Calculated properties

## InP (F-43m), Fe on In's site at the P core of the 30° Shockley partial, Burgers vector 1/6⟨112⟩, line along ⟨110⟩, glide plane (111), core structure: glide set, with its core atoms paired along the line, one defect per 16.7 Å of line
r²SCAN results
distance from Fe to its nearest atom (in the bulk, charge -1): 2.38 Å
Löwdin charge of Fe (in the bulk, charge -1): 0.98 e
Hirshfeld moment of Fe (in the bulk, charge -1): 3.34 μB

## Pd2Si (dipalladium silicide) (P-62m, #189), Al incorporated on the Si sublattice (AlSi), lowest-energy inequivalent site
RPBE on r2SCAN geometries results
remark: not checked against measurements
solution energy (against bulk Al and bulk Si): -0.47 eV

## clean amorphous Al2O3 surface, one impact of a neutral 35 eV Ar atom, incident normally, aim point 0.1 Å from the uppermost atom, O, path passing top-level O at 0.10 Å and Al 0.5 Å below the top at 1.49 Å, slab at 0 K, depth is distance below the host's highest atom, negative above it
r2SCAN molecular dynamics results
remark: the total energy wasn't well conserved; one trajectory, not a mean; a learned potential made the glass
gain in potential energy (at 1 fs): -0.01 eV
gain in potential energy (at 6 fs): 0.18 eV
gain in potential energy (at 11 fs): 2.02 eV
gain in potential energy (at 17.2 fs): 10.94 eV
gain in potential energy (at 19.5 fs): 12.53 eV
gain in potential energy (at 25.8 fs): 10.25 eV

## reaction Mo(PhEt)2* → Mo(cyclo[C(CHCH3)CHCHCHCHCH])(PhEt)* + H* on Mo(321) precovered with 7.8 H per nm², 1.67 nm² cell, PhEt: ethylbenzene
harmonic transition-state theory on optB88-vdW//rev-vdW-DF2 results
remark: the same calculation in rev-vdW-DF2 missed its lab check on clean surfaces' barriers; any barrier to entering the layer is left out; may be too fast, as any rise to the separated fragments isn't counted
log10 of the reaction probability per collision from the gas (300 °C, if the layer doesn't block it): 0.0

## α-quartz SiO2 (P3221), S on O's site next to a vacancy of Si, charge +1, spin 1/2, about C1 symmetry, nucleus: Si with 4 O at 1.59 to 1.64 Å, 2.99 Å from the atom with the most spin
HSE06 results
remark: this charge is never the stable one; the isotropic part lacks core polarization
principal ²⁹Si hyperfine value (smallest in size): 11.8 MHz
principal ²⁹Si hyperfine value (middle in size): 15.4 MHz
principal ²⁹Si hyperfine value (largest in size): 17.4 MHz

## amorphous In-Ga mixed oxide with a molar In-to-Ga ratio of 2:1, O atom (bonded to 4 In at 2.17 to 2.22 Å), non-defective cell, melt-quench realization 5
r²SCAN results
remark: such values missed their lab check; a learned potential made the glass; the sign means little, as η is near 1
quadrupole coupling C_Q of ¹⁷O: -1.12 MHz
field-gradient asymmetry η: 0.98

## rutile tin(IV) oxide (P4_2/mnm, #136), Zn incorporated on the Sn sublattice (ZnSn), N↑ − N↓ equivalent to 2 μB at q = 0 and 1 μB at q = -1
r²SCAN results
remark: the same atoms are lower as another defect; such values missed their lab check
effective phonon energy (charge 0, along the 0/-1 configuration coordinate): 26 meV
relaxation energy (charge -1, from the geometry of charge 0): 0.35 eV
Huang Rhys factor (charge -1, from the geometry of charge 0): 5.6
effective phonon energy (charge -1, along the 0/-1 configuration coordinate): 34 meV
emission width at 0 K (electron capture at charge 0): 0.37 eV

## Ge(110) surface with each topmost Ge atom bonded to one H atom, etch step (*Ge)(*GeH)2Ge• + COF2(g) → (*Ge)(*GeH)2GeF + COF(g) (the dangling bond taking F from COF2), 1.36 nm² surface cell
HSE06-D3(BJ)//r2SCAN+rVV10 results
remark: this method missed its lab check on barriers; semilocal DFT tends to lower or remove radicals' barriers
activation barrier (from the adsorbed state): 1.50 eV
transition-state energy (relative to the separated reactants): 1.33 eV
reverse barrier (from the adsorbed products): 0.97 eV
overall barrier (largest rise from any state to a later one, desorption included): 1.50 eV

## clean GaAs(110) surface, Si atom (in Cl3Si; bonded to 3 Cl, and to As of the surface) of the adsorbed product of the step Si2Cl6 → SiCl3* + SiCl3* (SiCl3 = trichlorosilyl), adsorbate coverage of 0.74 per nm²
r2SCAN ΔSCF on r2SCAN+rVV10 geometries results
remark: not checked against measurements; the product may have lower forms
core-level Si 2p3/2 binding-energy shift (relative to Si bonded to 3 Cl and Si in gaseous Si2Cl6): -1.35 eV
initial-state part of the Si 2p3/2 shift (relative to Si bonded to 3 Cl and Si in gaseous Si2Cl6): 0.49 eV
final-state (screening) part of the Si 2p3/2 shift (relative to Si bonded to 3 Cl and Si in gaseous Si2Cl6): -1.84 eV

## CH2OH on Ir(211) at an initial Cp coverage of 1.6 nm⁻², surface cell area 1.82 nm²
rev-vdW-DF2 results
remark: this method missed its lab check on clean surfaces; an adsorbed state may be short-lived; the clean surface's cell may differ in width
change in adsorption energy from the clean surface (positive if weaker): 0.16 eV

## WC (P-6m2), free-standing 0.71 nm thick (0001) film, 5 atomic layers, both faces W-terminated, with 6.8 O atoms/nm² adsorbed in an ordered layer on the top face, 300 K, current along [1-100]
RPBE on rescaled r2SCAN geometries results
remark: not checked against measurements
ballistic conductance per width (Fermi level shifted by -0.2 eV): 4.85 G₀/nm
ballistic conductance per width (Fermi level shifted by -0.1 eV): 4.62 G₀/nm
ballistic conductance per width (Fermi level shifted by +0.1 eV): 4.18 G₀/nm
ballistic conductance per width (Fermi level shifted by +0.2 eV): 3.96 G₀/nm

## post-reaction complex for the gas-phase ligand metathesis HfH3(CH3O) + SiH4 → HfH4 + SiH3OCH3, singlet spin state
ωB97X-D3(BJ) results
Si-O distance (bond that the reaction forms): 1.74 Å
Si-O Mayer bond order (bond that the reaction forms): 0.73

## dissociation of adsorbed CH3CCH into adsorbed CH2CCH and H on Si/Ti-terminated C54 TiSi2(131) (a < b < c setting)
RPBE//rev-vdW-DF2 results
remark: not checked against measurements
reaction energy (each species adsorbed separately): 0.50 eV

## amorphous indium gallium zinc oxide with an atomic ratio of In:Ga:Zn = 3:2:1, O atom (bonded to 1 In and 2 Ga; 2.62 Å from the defect) at interstitial H (charge -1; as H on metal; nearest metals In at 1.8 Å, Ga at 2.0 Å, Zn at 2.0 Å, Ga at 2.8 Å and Ga at 3.1 Å)
LAK on r2SCAN geometries results
remark: such values missed their lab check; a learned potential made the glass; usually not the lowest form at this charge; the sign means little, as η is near 1
quadrupole coupling C_Q of ¹⁷O: -4.14 MHz

## reaction Cu(P(CH3)3)(Cp)* → Cu(cyclo[CCHCHCHCH])(P(CH3)3)* + H* on Al/Cu-terminated η2-CuAl(001) (axes b < c < a)
harmonic transition-state theory on optB88-vdW//rev-vdW-DF2 results
remark: the same calculation in rev-vdW-DF2 missed its lab check on barriers
log10 of the forward rate constant in s⁻¹ (200 °C): 3.0
log10 of the forward rate constant in s⁻¹ (300 °C): 4.8
log10 of the forward rate constant in s⁻¹ (400 °C): 6.1
log10 of the backward rate constant in s⁻¹ (300 °C, per site at unit coverages): -1.0
log10 of the reaction probability per collision from the gas (300 °C): 0.0

## gaseous As(SMe)3, name: tris(methanethiolato)arsine
ωB97M-V//ωB97X-D3(BJ) results
change in the cation's energy on relaxing from the neutral's geometry: -0.36 eV

## solid Al2(hmds)2(Me)2(NH2)2, molecular crystal, P21/c symmetry, primitive-cell Z = 2, hypothetical structure with the Ga analogue as template
rev-vdW-DF2 results
density: 1.107 g/cm³
lattice constant along the unique axis: 16.200 Å
lowest optical phonon wavenumber at Γ: 31 cm-1

## α-molybdic anhydride, interstitial W (W_i), best-case growth conditions for incorporation, μ_W = -4.62 eV with the elemental standard state as zero
r2SCAN+rVV10 with HSE06 band edges results
remark: a lower state may be missing; an unsure finite-size correction; not checked against measurements
formation energy with Fermi level at valence band top (charge +6): -9.02 eV
formation energy with Fermi level at valence band top (charge +5): -7.71 eV
formation energy with Fermi level in mid gap: 0.41 eV

## Si2CN4 (silicon carbodiimide nitride) (Aea2, #41), Ta incorporated on the C sublattice (TaC), μ_Ta = -3.38 eV and μ_C = 0 eV, referenced to the elements
r2SCAN with HSE06 band edges results
remark: the host itself is unstable; the chemical potentials are unsure; not converged with the cell's size; not checked against measurements
formation energy with Fermi level at valence band top (charge +2): 0.87 eV
formation energy with Fermi level at valence band top (charge +1): 1.67 eV
formation energy with Fermi level at valence band top (charge 0): 4.83 eV
formation energy with Fermi level at valence band top (charge -1): 8.09 eV
formation energy with Fermi level at valence band top (charge -2): 12.42 eV
formation energy with Fermi level in mid gap: 4.56 eV

## aqueous species Cr(C2H8N2)(OH)(H2O)3²⁺, octahedral, quartet, ligand bound by 2 amine N; ligand, in any protonation state: ethylenediamine
ωB97M-V/SMD//B3LYP-D4 with no outer waters results
Wiberg bond order from Cr to the ligand's amine N: 0.41
Wiberg bond order from Cr to hydroxide: 0.67
lowest Wiberg bond order from Cr to water: 0.25
highest Wiberg bond order from Cr to water: 0.29

## atomic Cl adsorbed on Ni-terminated δ-Ni2Si(100) (axes b < a < c) precovered with 22.9 Ni per nm², surface cell area 1.05 nm²
rev-vdW-DF2 results
remark: this method missed its lab check on clean surfaces
adsorption energy (negative if bound): -3.81 eV
change in adsorption energy from the clean surface (positive if weaker): -0.25 eV

## NH2/NH-terminated a-Si3N4 (4.3 NH2 nm⁻², 4.3 NH nm⁻²), etch step (*N)3SiF + HF(g) + HF(g) → (*N)2SiF2 + *NH + HF(g) (HF breaking the Si-N back bond, with a second HF as the proton's relay), at the silicon atom that originally has one 1.60 Å Si-F bond and 1.73, 1.76 and 1.78 Å Si-N bonds, losing the 1.78 Å bond, 1.16 nm² per cell
RPBE//r2SCAN+rVV10 results
remark: r2SCAN+rVV10 missed its lab check on barriers; a higher saddle may lie on the way; its edge-sharing tetrahedra may be unusually reactive; one patch of a glass that a learned potential made; one site of one small amorphous model; the surface is metastable, as it has a lower form
transition-state energy (relative to the separated reactants): 0.05 eV
reverse barrier (from the adsorbed products): 1.78 eV

## Ti5Si3 (pentatitanium trisilicide) (P6_3/mcm, #193), vacancy-assisted Ga migration, Ti-site species + V_Ti pair, chemical-potential range cut off by elemental precipitation or spontaneous vacancies, stability against other compounds not imposed
RPBE on r2SCAN geometries results
remark: the same calculation in r2SCAN missed its lab check; an upper bound; diffusion in real samples may be far faster
activation energy of diffusion with equilibrium vacancies (Ti-rich): 4.68 eV
activation energy of diffusion with equilibrium vacancies (Si-rich): 3.48 eV

## cubic boron monoarsenide (F-43m, #216), defect pair of Si incorporated on the B sublattice and interstitial H (Si_B–H_i), lowest-energy structure taken separately for each charge
DD-r2SCAN results
remark: not checked against measurements
relaxation volume (charge 0): 16.1 Å³
slope of the formation energy with tensile biaxial strain in the (001) plane (charge 0): -223 meV/%
slope of the formation energy with tensile strain under uniaxial stress along [110] (charge 0, minimum over orientations): -140 meV/%
slope of the formation energy with tensile strain under uniaxial stress along [110] (charge 0, maximum over orientations): -80 meV/%

## the aqueous cleavage of the Si-N bond of Si(NHSiH3)(NH2)2-NHSiH3 (a cluster model of silicon nitride) by HO2⁻ (keeping its O-O bond), 3 further explicit waters, etchant at 1 mol/L, associative path
ωB97M-V/SMD//B3LYP-D4 results
remark: this method missed its lab check
electronic energy of the reactant complex relative to the separated reactants: -42.1 kJ/mol
electronic energy of the first transition state relative to the separated reactants (Si-O forms): -23.5 kJ/mol
electronic energy of the intermediate relative to the separated reactants (adduct): -43.7 kJ/mol
electronic energy of the second transition state relative to the separated reactants (Si-N breaks and H transfer): -9.3 kJ/mol
electronic energy of the product complex relative to the separated reactants: -91.8 kJ/mol

## a single Ru adatom at an A step (with a square microfacet) of Hf(0001)
GGA-PBEsol results
remark: the same calculation in r2SCAN+rVV10 missed its lab check on metal adatoms
adsorption energy at the step's foot, from the free atom (negative if bound): -8.643 eV

## the aqueous cleavage of the Si-N bond of SiF3-NHBH2 (a cluster model of SiBN) by acid hydrolysis with H3O⁺, 3 further explicit waters, etchant at 1 mol/L, associative path
ωB97M-V/C-PCM//B3LYP-D4 results
remark: this method missed its lab check; probably too high, as the hydronium must stay beside the bond; ωB97M-V's Si-N barriers are far below those from measured etch rates
Gibbs energy barrier at 25 °C (largest rise from the reactants or any minimum reached first): 113.0 kJ/mol
log10 of the Eyring rate per bond in s⁻¹ (25 °C, 1 mol/L of etchant): -7.0

## gas-phase reaction LaCp2(SMe) → LaCp2 + SMe
a collision-limit estimate on PBE0-D3(BJ) results
remark: not checked against measurements
log10 of an upper bound on the high-pressure rate constant in s⁻¹ (200 °C): -20.2
log10 of an upper bound on the high-pressure rate constant in s⁻¹ (300 °C): -13.3
log10 of an upper bound on the high-pressure rate constant in s⁻¹ (400 °C): -8.5

## isolated slab with 6 metal-atom layers built from bulk P21/c Hf0.5Zr0.5O2 in the (001) orientation, alternate Hf and Zr planes, 2×1 cell, no passivation, 2 Y for Hf and 1 V_O per 53 Å² of cell area, dopants in the topmost cation layer of the face with the lower vacuum level before doping
PBEsol on r2SCAN+rVV10 geometries results
remark: not checked against measurements
solution energy (taking up bixbyite Y2O3 and giving off monoclinic HfO2): -0.238 eV per Y
change on doping in the vacuum-level step (face with the higher vacuum level before doping minus face with the lower vacuum level before doping): 0.68 eV

## a Ga dangling bond (backed by three N) near the interface of SiO2 on the polar faces of Al0.25Ga0.75N, 0.6 Å into the Al0.25Ga0.75N from interface 1, the metal face, (0001), of Al0.25Ga0.75N against SiO2, total charge 0, reaction: among the atoms of Ga• + HF, a step that breaks F-H and forms Al-F and O-H
r2SCAN+rVV10 results
remark: one path at one site in one model; a more direct path may be much lower; an end point may not be fully relaxed; a doubtful saddle; no saddle lies above both ends; more than one step, with one saddle converged; not checked against measurements
energy of the transition state relative to the neutral dangling bond alone and HF in the gas: -0.79 eV

## HfZrO4 (hafnium zirconate) (Cmmm, #65), Ba incorporated on the Hf sublattice (BaHf)
r2SCAN with HSE06 band edges + a polaron self-interaction correction results
remark: the host's gap may be too narrow; the carriers probably lie mostly on the host's atoms
transition level above valence band (-1/-2): 1.02 eV
transition level below conduction band (-1/-2): 4.28 eV

## 4H-SiC (P63mc), Si on C's site next to Si on C's site, 4H polytype, charge +1, spin 1/2, on the hexagonal site of C and the hexagonal site of C, about Cs symmetry, nucleus: C with 4 Si at 1.87 to 1.90 Å, 3.22 Å from the atom with the most spin, mean of 2 alike
r2SCAN on HSE06 geometries results
net spin on the atom (in its Voronoi cell): 0.091 electrons